First-principles data

cobalt replacing ruthenium at a Σ5 (210)[001] symmetrical tilt boundary in CsCl-structured RuAl, 2.51 solute atoms per nm²; PBEsol + Landauer transport (remark: the same calculation in r2SCAN missed its lab check on pure metals' clean boundaries; the functionals differ widely on the added resistance; what a magnetic solute adds depends strongly on the functional; may not be converged; its magnetic state is unsure); specific resistance of one spin channel alone (spin up): 3.78 fΩ m²; specific resistance of one spin channel alone (spin down): 3.81 fΩ m²
Mn substituting for Sc at the Σ11 (113)[1-10] symmetric tilt grain boundary in L12 Al3Sc, 1.81 solute atoms per nm²; PBEsol + Landauer transport (remark: the same calculation in r2SCAN missed its lab check on pure metals' clean boundaries; what a magnetic solute adds depends strongly on the functional; may not be converged); specific resistance of one spin channel alone (spin up): 3.48 fΩ m²; specific resistance of one spin channel alone (spin down): 3.29 fΩ m²